SnGeSi2O8 (space group Imm2), under biaxial strain of +1% in the (001) plane; SevenNet-l3i5 (machine-learned potential); atomic volume 10 Å³/atom
Mg2PbSn2S5 (space group I4/mmm); PBE; atomic volume 23 Å³/atom
ScGaAl2O6 (space group R3); PBE; second-order elastic constant C33 325.3 GPa; second-order elastic constant C44 87.06 GPa; Poisson's ratio from the Hill-averaged bulk and shear moduli 0.288; longitudinal wave speed c_L in a polycrystal 8.585 km s⁻¹; transverse sound velocity v_t of the polycrystalline aggregate 4.682 km s⁻¹; θ_D from elastic constants 724.7 K
Gd3RuIr (space group P63/m); PBE+U; magnetic moment per atom 4.4 μ_B/atom
In2Ga4As5Sb (space group P3m1), +2% uniaxial deformation along [11-20]; PBE+D3; E(ε) − E(0) 2.505 meV/atom; applied uniaxial stress (σ > 0 for tension) 1.540 GPa
La2NiO4 (space group Fmmm); PBEsol; distance from Ni to its farthest first-shell neighbor 1.913 Å
Na6GeS (space group P-6m2), P = 4 GPa; PBE; electronic DOS in a window of about ±0.2 eV centered on the Fermi energy 0.252 states/eV per atom
TiF3, nanosheet, under an in-plane biaxial strain of +2%; MACE-MPA-0 (machine-learned potential); E(ε) − E(0) 1.309 meV/atom; average in-plane stress σ_2D (+ tensile, − compressive) 0.403 N/m